Computed values

compound  case  theory  remark  result
Nb-doped ZnO (P63mc, 2.78% of Zn sites substituted, 1.2×10²¹ cm⁻³)  periodic array of neutral dopants, at the undoped r2SCAN lattice, site symmetry m, no spin-orbit coupling  HSE06 on r2SCAN geometries  not checked against measurements; another form is close in energy, and other methods may prefer it  dopant scattering potential for electrons (rms matrix element times cell volume, between states 0.60 Å⁻¹ apart and 1.05 eV from the band edge) 30 eV Å³
I-doped ZnO (P63mc, 2.78% of O sites substituted, 1.2×10²¹ cm⁻³)  periodic array of neutral dopants, at the undoped r2SCAN lattice, no spin-orbit coupling  HSE06 on r2SCAN geometries  not checked against measurements  dopant scattering potential for electrons (rms matrix element times cell volume, between states 0.60 Å⁻¹ apart and 1.05 eV from the band edge) 98 eV Å³
Y-doped ZnO (P63mc, 6.25% of Zn sites substituted, 2.6×10²¹ cm⁻³)  periodic array of neutral dopants, at the undoped r2SCAN lattice, no spin-orbit coupling  DFT (r2SCAN)  not checked against measurements  dopant scattering potential for electrons (rms matrix element times cell volume, between states 0.60 Å⁻¹ apart and 1.05 eV from the band edge) 28 eV Å³
Al-doped ZnO (P63mc, 1.39% of Zn sites substituted, 5.9×10²⁰ cm⁻³)  periodic array of neutral dopants, at the undoped r2SCAN lattice, no spin-orbit coupling  TASK on r2SCAN geometries  not checked against measurements  dopant scattering potential for electrons (rms matrix element times cell volume, between states 0.40 Å⁻¹ apart and 0.54 eV from the band edge) 50 eV Å³